crystal & space group & method & result \\
\hline
monoclinic ZrPdPt4 & C2/m & r2SCAN & resistivity times mean free path along worst axis 14.0 ×10⁻¹⁶ Ω m² \\
orthorhombic Co6Ge2B & Amm2 & r2SCAN & field gradient Vzz (Ge) 8.38 ×10²¹ V/m²; field gradient's asymmetry (Ge) 0.43; quadrupole coupling size (Ge) 39.7 MHz; highest NQR line (Ge) 6.52 MHz; field gradient Vzz (B) -0.24 ×10²¹ V/m²; field gradient's asymmetry (B) 0.68 \\
rhombohedral Ti6CTe & R-3m & r2SCAN & energy of formation -0.41 eV per atom \\
triclinic KFeHBP2O9 & P-1 & HSE06 & calculated least direct gap 4.19 eV \\
rhombohedral Ni3Ga2Te2 & R-3m & r2SCAN & shear modulus 21.8 GPa; Young's modulus 54.7 GPa; Poisson ratio 0.26; density 6.68 g/cm³; hydrostatic bulk modulus 23.4 GPa; universal anisotropy index 3.3 \\
trigonal K3LuV2O8 & P-3m1 & r2SCAN & distance to the next valence band 0.00 eV \\
orthorhombic UNb2O7 & Cmcm & r2SCAN+U & site moments (U) 1.66 μB \\
tetragonal Ir2NiGa & P4/mmm & r2SCAN & interband ε2 (0.5 eV) 58; interband ε2 (0.75 eV) 50; interband ε2 (1 eV) 46; interband ε2 (1.25 eV) 37; interband ε2 (1.5 eV) 33; interband ε2 (2 eV) 26 \\
trigonal NbVCTe2 & P3m1 & r2SCAN+rVV10 & volume 18.6 Å³ per atom \\
tetragonal Fe4Co & I4/m & r2SCAN & wavelength (dip in reflectance) 390 nm; reflectance (dip in reflectance) 49 % \\
trigonal Zr2Te2Se & P-3m1 & r2SCAN+rVV10 & elastic constant (C11) 98.4 GPa; elastic constant (C12) 28.5 GPa; elastic constant (C13) 17.8 GPa; elastic constant (C33) 54.3 GPa; elastic constant (C44) 13.1 GPa; elastic constant (C14) -2.1 GPa \\
triclinic C15H12AgF3N4O3S & P-1 & r2SCAN+rVV10 & mean electron mass 5.60 electron masses \\